Computed values

According to DFT-r2SCAN, lithium zinc phosphide [F$\bar{4}$3m] has a mass per unit volume of 3.69 g/cm³, a signed distance to the hull of all other phases (positive above) of -132 meV/atom and a cohesive energy per atom of 2.80 eV atom⁻¹. According to r2SCAN+rVV10, TiNb$_2$Cd [F$\bar{4}$3m] has a mass per unit volume of 8.00 g/cm³, a signed distance to the hull of all other phases (positive above) of 186 meV/atom, a cohesive energy per atom of 4.80 eV atom⁻¹ and an electronic density of states at the Fermi level N(E$_F$) of 1.16 per eV per atom. At the r2SCAN+rVV10 level, Sr$_4$GeS$_5$ [P2$_1$/m] shows a mass per unit volume of 3.51 g/cm³, a signed distance to the hull of all other phases (positive above) of 41 meV/atom and a cohesive energy per atom of 4.75 eV atom⁻¹. According to DFT-r2SCAN, SrPd$_3$Be [Pm$\bar{3}$m] has a mass per unit volume of 8.00 g/cm³, a signed distance to the hull of all other phases (positive above) of 79 meV/atom and an electronic density of states at the Fermi level N(E$_F$) of 0.26 per eV per atom. According to DFT-r2SCAN, Cs$_2$LiBiO$_4$ [Cmc2$_1$] has a mass per unit volume of 5.31 g/cm³, a signed distance to the hull of all other phases (positive above) of 28 meV/atom and a cohesive energy per atom of 3.53 eV atom⁻¹. At the r2SCAN+U level, NiCo3O6 [R3] shows a mass per unit volume of 6.34 g/cm³ and a signed distance to the hull of all other phases (positive above) of 68 meV/atom. According to DFT-r2SCAN, Ti$_2$TaIn [P4/mmm] has a mass per unit volume of 8.90 g/cm³, a signed distance to the hull of all other phases (positive above) of -1 meV/atom, a cohesive energy per atom of 5.11 eV atom⁻¹ and an electronic density of states at the Fermi level N(E$_F$) of 0.85 per eV per atom. According to r2SCAN+rVV10, CaBiI [P2$_1$/m] has a mass per unit volume of 6.40 g/cm³, a signed distance to the hull of all other phases (positive above) of 31 meV/atom and an electronic density of states at the Fermi level N(E$_F$) of 0.08 per eV per atom. At the DFT-r2SCAN level, SrPd$_2$ [P6$_3$/mmc] shows a mass per unit volume of 8.19 g/cm³, a signed distance to the hull of all other phases (positive above) of 32 meV/atom, a cohesive energy per atom of 3.96 eV atom⁻¹ and an electronic density of states at the Fermi level N(E$_F$) of 0.22 per eV per atom. As measured, SrPd2 (Cu2Mg type (C15), Fd-3m) has a density of 8.474 g/cm³. At the DFT-r2SCAN level, LaGaGe$_7$ [Amm2] shows a mass per unit volume of 5.67 g/cm³, a signed distance to the hull of all other phases (positive above) of 115 meV/atom, a cohesive energy per atom of 3.94 eV atom⁻¹ and an electronic density of states at the Fermi level N(E$_F$) of 0.27 per eV per atom. At the DFT-r2SCAN level, PaIr$_2$BeB [I4mm] shows a mass per unit volume of 14.99 g/cm³, a cohesive energy per atom of 6.82 eV atom⁻¹ and an electronic density of states at the Fermi level N(E$_F$) of 0.779 per eV per atom. At the DFT-r2SCAN level, KTeO$_2$F [P2$_1$/m] shows a mass per unit volume of 3.57 g/cm³, a signed distance to the hull of all other phases (positive above) of 112 meV/atom and a cohesive energy per atom of 3.65 eV atom⁻¹. At the DFT-r2SCAN level, diniobium nitride [I4$_1$/amd] shows a mass per unit volume of 8.31 g/cm³, a cohesive energy per atom of 6.84 eV atom⁻¹ and an electronic density of states at the Fermi level N(E$_F$) of 0.435 per eV per atom. Experimentally, Nb2N (phase not stated) has a density of 8.31 g/cm³ (X-ray). At the DFT-r2SCAN level, Ge2P2S [Cmc21] shows a mass per unit volume of 3.63 g/cm³ and a cohesive energy per atom of 3.58 eV atom⁻¹. At the DFT-r2SCAN level, dithallium tritelluride [Pnma] shows a mass per unit volume of 7.27 g/cm³ and a cohesive energy per atom of 2.42 eV atom⁻¹. Experimentally, Tl2Te3 (monoclinic, Cc) has a density of 7.988 g/cm³ (X-ray density, X-ray diffraction). According to DFT-PBEsol, AuIn2 [Fm-3m] has a mass per unit volume of 10.13 g/cm³ and an electronic density of states at the Fermi level N(E$_F$) of 0.34 per eV per atom. In the lab, it shows a density of 10.3 g/cm³.